Task: estimate the transition-state theory on HSE06-D3(BJ) on r²SCAN+rVV10 geometries result for one N2 molecule on unsupported monolayer h-BN containing a four-vacancy cluster (one N site and its three first neighbors) with substitutional O at its 6 edge sites (remark: not checked against measurements; rough, by a factor of ten or more; no tunnelling).
Answer: per-pore rate of crossing the membrane barrier as log₁₀(r/s⁻¹), from the free gas at 25 °C and 1 bar -10.5 and per-pore rate of crossing the membrane barrier as log₁₀(r/s⁻¹), from the free gas at 400 °C and 1 bar -1.9

Q: What does transition-state theory on RPBE-D3(0) on r²SCAN+rVV10 geometries give for one Se atom on free-standing monolayer 1H-WS2 with one S vacancy in the upper face (remark: not checked against measurements; bonds of the sheet break open; the guest pulls one of the sheet's atoms from its place; the atom probably desorbs more easily than it passes; rough, by a factor of ten or more; no tunnelling)?
A: The log10 of the rate of crossing the barrier through the sheet in s⁻¹ (from where it lands from above, 25 °C) is -124.2 and the log10 of the rate of crossing the barrier through the sheet in s⁻¹ (from where it lands from above, 400 °C) is -48.1.

Task: estimate the transition-state theory on rev-vdW-DF2 on r²SCAN+rVV10 geometries result for one Ne atom on free-standing pristine monolayer 1T-HfS2 (remark: not checked against measurements; bonds of the sheet break open; may not be converged; rough, by a factor of ten or more; no tunnelling).
Answer: per-pore rate of crossing the membrane barrier as log₁₀(r/s⁻¹), from the free gas at 25 °C and 1 bar -62.8 and per-pore rate of crossing the membrane barrier as log₁₀(r/s⁻¹), from the free gas at 400 °C and 1 bar -24.3

Task: estimate the transition-state theory on HSE06-D3(BJ) on r²SCAN+rVV10 geometries result for one Ne atom on free-standing pristine monolayer 1H-MoSe2 (remark: not checked against measurements; rough, by a factor of ten or more; no tunnelling).
Answer: per-pore rate of crossing the membrane barrier as log₁₀(r/s⁻¹), from the free gas at 25 °C and 1 bar -116.8 and per-pore rate of crossing the membrane barrier as log₁₀(r/s⁻¹), from the free gas at 400 °C and 1 bar -48.4

Task: estimate the transition-state theory on r²SCAN+rVV10 result for one F atom on free-standing monolayer 1H-MoS2 with O in place of one S of the upper face (remark: not checked against measurements; the atom probably desorbs more easily than it passes; rough, by a factor of ten or more; no tunnelling).
Answer: log10 of the rate of crossing the barrier through the sheet in s⁻¹ (from where it lands from above, 25 °C) -40.8, log10 of the prefactor for crossing the barrier through the sheet in s⁻¹ (from where it lands from above, 25 °C) 11.9, log10 of the rate of crossing the barrier through the sheet in s⁻¹ (from where it lands from above, 400 °C) -11.4 and log10 of the prefactor for crossing the barrier through the sheet in s⁻¹ (from where it lands from above, 400 °C) 12.0

Q: What does transition-state theory on HSE06-D3(BJ) on r²SCAN+rVV10 geometries give for a lone Ne atom on a substrate-free monolayer of hexagonal BN with one vacant B site (remark: not checked against measurements; rough, by a factor of ten or more; no tunnelling)?
A: The per-pore rate of crossing the membrane barrier as log₁₀(r/s⁻¹), from the free gas at 25 °C and 1 bar is -46.7 and the per-pore rate of crossing the membrane barrier as log₁₀(r/s⁻¹), from the free gas at 400 °C and 1 bar is -17.3.

Q: What does transition-state theory on HSE06-D3(BJ) on r²SCAN+rVV10 geometries give for one H atom on defective freestanding ML 1H-WS2 (single S vacancy in the top plane) (remark: not checked against measurements; rough, by a factor of ten or more; no tunnelling)?
A: The log10 of the rate of crossing the barrier through the sheet in s⁻¹ (from where it lands from above, 25 °C) is -27.7 and the log10 of the rate of crossing the barrier through the sheet in s⁻¹ (from where it lands from above, 400 °C) is -5.1.

Task: estimate the transition-state theory on RPBE-D3(0) on r²SCAN+rVV10 geometries result for one Se atom on free-standing pristine hexagonal bilayer SiO2 (remark: not checked against measurements; the atom probably desorbs more easily than it passes; rough, by a factor of ten or more; no tunnelling).
Answer: lg(k_cross/s⁻¹) for the barrier through the sheet (from the landing site, 25 °C) -13.7 and lg(k_cross/s⁻¹) for the barrier through the sheet (from the landing site, 400 °C) 0.2

Q: What does transition-state theory on RPBE-D3(0) on r²SCAN+rVV10 geometries give for one Ar atom on free-standing graphene with a ten-atom hole (two fused rings) whose 8 rim atoms each carry one H (remark: not checked against measurements; rough, by a factor of ten or more; no tunnelling)?
A: The per-pore rate of crossing the membrane barrier as log₁₀(r/s⁻¹), from the free gas at 25 °C and 1 bar is 5.7 and the per-pore rate of crossing the membrane barrier as log₁₀(r/s⁻¹), from the free gas at 400 °C and 1 bar is 6.2.

Task: estimate the transition-state theory on RPBE-D3(0) on r²SCAN+rVV10 geometries result for one Kr atom on free-standing graphene with a six-atom hole (one ring) (remark: not checked against measurements; rough, by a factor of ten or more; no tunnelling).
Answer: per-pore rate of crossing the membrane barrier as log₁₀(r/s⁻¹), from the free gas at 25 °C and 1 bar -5.6 and per-pore rate of crossing the membrane barrier as log₁₀(r/s⁻¹), from the free gas at 400 °C and 1 bar 1.0

Task: estimate the transition-state theory on r²SCAN+rVV10 result for one H2S molecule on free-standing single-layer graphene with one N-substituted nanopore (six C atoms of one ring removed, 6 edge C → N) (remark: not checked against measurements; assumes that the spin changes freely; the molecule can also react with the sheet; rough, by a factor of ten or more; no tunnelling).
Answer: per-pore rate of crossing the membrane barrier as log₁₀(r/s⁻¹), from the free gas at 25 °C and 1 bar -9.4, per-pore permeation prefactor as log₁₀(A/s⁻¹), from the free gas at 25 °C and 1 bar 3.9, per-pore rate of crossing the membrane barrier as log₁₀(r/s⁻¹), from the free gas at 400 °C and 1 bar -1.4 and per-pore permeation prefactor as log₁₀(A/s⁻¹), from the free gas at 400 °C and 1 bar 4.6

Q: What does transition-state theory on rev-vdW-DF2 on r²SCAN+rVV10 geometries give for Br/graphene (single atom, free-standing sheet, C₆-ring vacancy with its 6 edge atoms replaced by O) (remark: not checked against measurements; the atom probably desorbs more easily than it passes; rough, by a factor of ten or more; no tunnelling)?
A: The lg(k_cross/s⁻¹) for the barrier through the sheet (from the landing site, 25 °C) is -12.1 and the lg(k_cross/s⁻¹) for the barrier through the sheet (from the landing site, 400 °C) is 1.1.

Task: estimate the transition-state theory on RPBE-D3(0) on r²SCAN+rVV10 geometries result for the system of one Ar atom and a single unsupported 1H-MoS2 sheet without defects (remark: not checked against measurements; rough, by a factor of ten or more; no tunnelling).
Answer: per-pore rate of crossing the membrane barrier as log₁₀(r/s⁻¹), from the free gas at 25 °C and 1 bar -222.8 and per-pore rate of crossing the membrane barrier as log₁₀(r/s⁻¹), from the free gas at 400 °C and 1 bar -95.7

Task: estimate the transition-state theory on r²SCAN+rVV10 result for one Kr atom on free-standing monolayer h-BN with a six-atom hole (one ring) whose 6 rim atoms each carry one H (remark: not checked against measurements; rough, by a factor of ten or more; no tunnelling).
Answer: per-pore rate of crossing the membrane barrier as log₁₀(r/s⁻¹), from the free gas at 25 °C and 1 bar -30.2, per-pore permeation prefactor as log₁₀(A/s⁻¹), from the free gas at 25 °C and 1 bar 5.6, per-pore rate of crossing the membrane barrier as log₁₀(r/s⁻¹), from the free gas at 400 °C and 1 bar -10.1 and per-pore permeation prefactor as log₁₀(A/s⁻¹), from the free gas at 400 °C and 1 bar 5.8

Q: What does transition-state theory on HSE06-D3(BJ) on r²SCAN+rVV10 geometries give for an isolated F atom on a freestanding graphene monolayer with a single C vacancy defect (remark: not checked against measurements; only between two bound sites, not for getting free; rough, by a factor of ten or more; no tunnelling)?
A: The lg(k_cross/s⁻¹) for the barrier through the sheet (from the landing site, 25 °C) is -33.4 and the lg(k_cross/s⁻¹) for the barrier through the sheet (from the landing site, 400 °C) is -7.6.

Q: What does transition-state theory on HSE06-D3(BJ) on r²SCAN+rVV10 geometries give for one He atom on free-standing monolayer 1H-MoS2 with two neighbouring S vacancies in the upper face (remark: not checked against measurements; rough, by a factor of ten or more; no tunnelling)?
A: The per-pore rate of crossing the membrane barrier as log₁₀(r/s⁻¹), from the free gas at 25 °C and 1 bar is -77.3 and the per-pore rate of crossing the membrane barrier as log₁₀(r/s⁻¹), from the free gas at 400 °C and 1 bar is -30.6.